First-principles data

Crystal & Space group & Case & Theory & Remark & Result \\
\hline
tetragonal Nb$_{5}$Mo$_{4}$Ru & P4/mmm & - & DFT-r2SCAN & - & D(E$_{F}$) 0.48 per eV per atom \\
rhombohedral K$_{6}$InSn$_{2}$ & R$\bar{3}$m & Mössbauer hyperfine parameters of 119Sn & DFT-r2SCAN & - & Sn Mössbauer shift δ (w.r.t. CaSnO$_{3}$ or SnO$_{2}$) 2.19 mm/s; Sn quadrupole splitting -0.81 mm/s; V$_{zz}$(Sn) 9.81 ×10²¹ V/m²; Sn quadrupolar asymmetry parameter η$_{Q}$ 0.00 \\
Pr2NiO4 & P42/ncm & - & r2SCAN+U & 4f moments left out & normalized volume derivative of the magnetic moment, (V/M)(dM/dV) 0.09; bulk modulus B 139 GPa \\
hexagonal MgAl$_{2}$B$_{6}$ & P6/mmm & - & DFT-r2SCAN & - & shear modulus μ 142 GPa; elastic modulus (E) 340 GPa; lateral contraction ratio ν 0.20; ρ 3.04 g cm⁻³; bulk modulus B 183 GPa; universal elastic anisotropy (A$_{U}$) 3.4 \\